Compound  Space group  System  Functional  Remark  Heat of formation [eV atom⁻¹]  measured
monoclinic MoSi$_{2}$O$_{6}$  C2/c  -  r2SCAN  -  -2.58  -
Pb4Se3Te  P21/m  -  PBEsol  -  -0.48  -
monoclinic Hf$_{2}$FeCo$_{4}$Ni$_{2}$  C2  -  PBEsol  -  -0.33  -
orthorhombic ordered Mg$_{0.5}$Cd$_{0.5}$CuO$_{2}$  Cmmm  -  HSE06  doubtful: it includes the strain energy of another functional's geometry  -0.99  -
orthorhombic Ca$_{4}$MgTe$_{3}$S$_{2}$  Imm2  -  HSE06  doubtful: it includes the strain energy of another functional's geometry  -1.78  -
monoclinic ordered MgSi$_{0.5}$Ge$_{0.5}$O$_{3}$  C2/m  -  r2SCAN  -  -2.56  -
tetragonal Ti$_{2}$FePtSb$_{2}$  I$\bar{4}$2d  -  HSE06  -  -0.62  -
monoclinic BaAgF$_{6}$  C2/m  -  r²SCAN+D3(BJ)  -  -2.24  -
monoclinic ordered Ga$_{0.25}$Al$_{0.75}$As$_{0.5}$P$_{0.5}$  Pm  -  PET-OMAD-S+D3(BJ) (machine-learned potential)  -  -0.40  -
cubic TiMo$_{3}$  Fm$\bar{3}$m  -  r2SCAN  -  -0.11  -
cubic AgAu$_{3}$Sn$_{4}$Sb$_{4}$  P$\bar{4}$3m  -  optB88-vdW  -  0.07  -
rhombohedral SrAu$_{4}$CuGa$_{2}$  R$\bar{3}$m  -  PBEsol  -  -0.34  -
orthorhombic BaPtIn$_{2}$  Cmcm  -  PBEsol  -  -0.67  -
monoclinic CaAl$_{2}$O$_{4}$ (monocalcium aluminate)  P2$_{1}$/m  -  BLYP  doubtful: it includes the strain energy of another functional's geometry  -3.27  CaAl2O4 (P21/c): formation enthalpy -2327 kJ/mol (298 K)
Mg2CdHgTe3Se  P1  -  r2SCAN  -  -0.77  -
monoclinic Ti$_{7}$Nb$_{3}$  C2/m  -  r2SCAN  doubtful: it includes the strain energy of another functional's geometry  0.08  -
hexagonal MgLaPd  P$\bar{6}$2m  -  PBEsol  -  -0.62  -
hexagonal Co$_{12}$Ni$_{3}$Pd  P$\bar{6}$m2  -  r2SCAN  doubtful: it includes the strain energy of another functional's geometry  0.01  -
CsNaZnS2  C2/c  -  PBEsol  -  -1.06  -
monoclinic Y$_{6}$As$_{5}$Bi  C2/m  -  MACE-MPA-0 (machine-learned potential)  -  -1.42  -
monoclinic YGaI$_{4}$  C2/m  sheet, 1 ML  rVV10  -  -1.33  -
orthorhombic CuAsSe  Pnma  -  optB88-vdW  doubtful: it includes the strain energy of another functional's geometry  -0.03  -
orthorhombic BeZn$_{3}$Te$_{2}$S$_{2}$  Cmm2  -  r2SCAN  -  -0.72  -
tetragonal MgPd$_{5}$Al$_{4}$  P4/mmm  -  MS-PBEl  doubtful: it includes the strain energy of another functional's geometry  -0.96  -
monoclinic ordered BiSbS$_{0.5}$Te$_{2.5}$  Cm  -  SCAN  doubtful: it includes the strain energy of another functional's geometry  -0.14  -
monoclinic NbMoAs$_{3}$  Cm  -  PET-OMAD-S (machine-learned potential)  -  -0.37  -
hexagonal La$_{6}$CuAuAl$_{6}$Si$_{4}$  P$\bar{6}$2m  -  PBEsol  -  -0.62  -
tetragonal Ti$_{4}$VGa$_{3}$  I4/mcm  -  PET-OMat-S (machine-learned potential)  -  -0.40  -
MoAl4  I4/m  -  SevenNet-0 (machine-learned potential)  doubtful: it relaxed to a cell whose proportions differ from the given one's by over 8%  -0.33  -
tetragonal TaAl$_{6}$  I4/mmm  -  HSE06  doubtful: it includes the strain energy of another functional's geometry  -0.08  -
tetragonal Ti$_{2}$FePt  P4/mmm  -  r2SCAN  -  -0.54  -
orthorhombic ordered Cs$_{0.5}$Rb$_{0.5}$PbBi  Imm2  -  r2SCAN  -  -0.40  -